Calculated properties

Mg1 O1, Ga(Mg)–Ga(Mg) center, charge +1, spin 1/2, about C2v symmetry, nucleus: O with 1 Ga at 2.04 Å and 5 Mg at 2.11 to 2.19 Å, 4.74 Å from the atom with the most spin, mean of 2 alike | HSE06 (remark: this charge is never the stable one) | net p spin on the atom (in its PAW sphere) 0.002 electrons